Ti₃Cu₂In₃ (P6̄2m) / TM / calculated E_gap: 0.00 eV
CdSe (P63/mmc), started as NiAs type / HSE06+D3(BJ) / calculated E_gap: 1.05 eV [experiment: CdSe (phase not stated): band gap = 1.8 eV (300 K, direct; wurtzite or zinc blende not distinguished)]
ZnO (P6₃mc) / HSE06 / calculated E_gap: 2.40 eV [experiment: ZnO (phase not stated): band gap = 3.4 eV (intrinsic, undoped)]
CaLa2ZrO6 (R3) / r2SCAN / calculated E_gap: 4.96 eV
TiSnPtTe₆ (Cm) / HSE06 / calculated E_gap: 0.29 eV
HfAg₈ (I4/mmm) / vdW-DF-cx / calculated E_gap: 0.00 eV
CoPd₂Ni₆ (C2/m) / BEEF-vdW / calculated E_gap: 0.00 eV
VPtS₂Se₂ (Pm) / HSE06+D3(BJ) (remark: doubtful) / calculated E_gap: 0.50 eV
YInS3 (Cmc21) / HSE06+D3(BJ) / calculated E_gap: 2.88 eV
C56H62Si2 (P-1) / HSE06+D3(BJ) / calculated E_gap: 1.86 eV
Pt₂NbGe₂ (I4/mmm) / HSE06 / calculated E_gap: 0.00 eV
K₂Li₄SbAs (Pmm2), +2.25% biaxial strain in the (001) plane / HSE06 / calculated E_gap: 1.35 eV
Zr2WTi2C5 (R-3m), at 4 GPa / HSE06 / calculated E_gap: 0.00 eV
RhSn₂ (Cmce), -1% uniaxial strain along [100] / HSE06 / calculated E_gap: 0.00 eV [experiment: unstrained RhSn2 (C16, I4/mcm): band gap = 0 eV (a metal, no gap)]
MgCoCuZn (Pmmm) / LDA / calculated E_gap: 0.00 eV
ScAuPd₄ (F4̄3m), on the lattice of ErAuPd4 / HISS / calculated E_gap: 0.00 eV
HgFe (P4/mmm) / PBEsol (remark: not the ground state) / calculated E_gap: 0.00 eV
ZnNbVO6 (Cm), -1% uniaxial strain along [100] / HSE06 / calculated E_gap: 3.98 eV
Sr₃Mg₂P₄ (C2/m), +2% biaxial strain in the (100) plane, other dimensions held / PBEsol / calculated E_gap: 0.00 eV
Sn₂O (P4₂/mnm) / HISS / calculated E_gap: 0.00 eV
cubic KTaO₃ / mBJ+SOC / calculated E_gap: 3.32 eV [experiment: band gap = 3.5 eV (perovskite)]
LaFeCuAl₅ (Imm2), +6.75% shear strain between [001] and [010] / BLYP / calculated E_gap: 0.00 eV
Y₄Si₅Ge (C2/m), +0.5% uniaxial strain along [001] / BEEF-vdW / calculated E_gap: 0.00 eV
CuScSeTe (R3m), on the lattice of CuGaSeTe / MN12-L / calculated E_gap: 0.00 eV